{"compound": "CeTi2O6", "space_group": "P-31m, No. 162", "system": "(11-20) surface, 7.6 Å film", "expt.": "bulk CeTi2O6 (C2/m): band gap 2.7 eV", "method": "HSE12", "computed bandgap energy [eV]": 4.05}
{"compound": "CsRb2Au3SbAs", "space_group": "R3m, No. 160", "method": "DFT (r2SCAN)", "computed bandgap energy [eV]": 1.43}
{"compound": "NiCu5", "space_group": "P-3m1, No. 164", "system": "(10-10) surface, 8.7 Å film", "method": "HISS", "computed bandgap energy [eV]": 0.00}
{"compound": "HfZr2C3", "space_group": "I4/mmm", "method": "DFT (r2SCAN)", "computed bandgap energy [eV]": 0.00}
{"compound": "chalcopyrite LiGaTe2", "space_group": "I-42d, No. 122", "expt.": "band gap 2.31 eV (chalcopyrite)", "method": "DFT (PBEsol)", "computed bandgap energy [eV]": 1.68}
{"compound": "CsIBr2", "space_group": "R-3m, No. 166", "system": "(10-10) surface, 7.4 Å film", "method": "DFT (LDA)", "computed bandgap energy [eV]": 1.77}
{"compound": "ordered ScTe0.5S0.5", "space_group": "R3m, No. 160", "system": "(11-20) surface, 7.5 Å film", "method": "hybrid DFT (HSE06)", "computed bandgap energy [eV]": 0.00}
{"compound": "GaBr2", "system": "slab model of the (001) surface, about 10 Å thick, with I for the outermost Br", "method": "TASK", "computed bandgap energy [eV]": 3.66}
{"compound": "BeP2", "space_group": "P21/c", "system": "(001) surface, 3.4 Å film", "method": "HSEsol", "computed bandgap energy [eV]": 1.44}
{"compound": "BaSrCrO4", "space_group": "P21/m, No. 11", "method": "hybrid DFT (HSE06)", "computed bandgap energy [eV]": 3.36}
{"compound": "V3Zn2N", "space_group": "P4132", "system": "(001) surface, 6.5 Å film", "method": "HISS", "computed bandgap energy [eV]": 0.00}
{"compound": "HfMn2P2", "space_group": "I4/mmm, No. 139", "system": "(100) surface, 5.7 Å film", "method": "DFT (r2SCAN)", "computed bandgap energy [eV]": 0.00}
{"compound": "Sc4GeO8", "space_group": "C2/m, No. 12", "system": "(100) surface, 10.1 Å film", "method": "DFT (LDA)", "computed bandgap energy [eV]": 3.84}
{"compound": "GaSF", "space_group": "Pnnm", "method": "rVV10", "computed bandgap energy [eV]": 2.58}
{"compound": "InAu2SbBi2", "space_group": "R3m", "system": "(11-20) surface, 9.4 Å film", "method": "hybrid DFT (HSE06)", "computed bandgap energy [eV]": 0.00}
{"compound": "NiCu2Al", "space_group": "I-4m2, No. 119", "system": "(100) surface, 9.1 Å film", "method": "hybrid DFT (HSE06)", "computed bandgap energy [eV]": 0.00}
{"compound": "Sr2SbBr", "space_group": "I41/amd, No. 141", "method": "DFT (PBEsol)", "computed bandgap energy [eV]": 0.79}
{"compound": "Ga6SbAs5", "space_group": "P31m", "method": "DFT (PBEsol)", "remark": "doubtful: the gap is so narrow that the bands may be crossed or inverted", "computed bandgap energy [eV]": 0.11}
{"compound": "Ni5Zn2As", "space_group": "I4/mmm, No. 139", "method": "DFT (PBEsol)", "computed bandgap energy [eV]": 0.00}
{"compound": "Cu2SiS2Se", "space_group": "Imm2, No. 44", "system": "(010) surface, 16.5 Å film", "method": "mBEEF", "computed bandgap energy [eV]": 0.73}
{"compound": "Ni8InSn2", "space_group": "Immm, No. 71", "system": "(001) surface, 16.4 Å film", "method": "hybrid DFT (HSE06)", "computed bandgap energy [eV]": 0.00}
{"compound": "V5S4", "space_group": "I4/m, No. 87", "method": "r²SCAN+D3(BJ)-ATM", "computed bandgap energy [eV]": 0.00}
{"compound": "Y5CN4", "space_group": "R-3m", "system": "(11-20) surface, 3.4 Å film", "method": "DFT (r2SCAN)", "computed bandgap energy [eV]": 0.00}
{"compound": "ScTaO4", "space_group": "P2/m, No. 10", "system": "nanosheet, 3 layers", "method": "HISS+SOC", "computed bandgap energy [eV]": 5.86}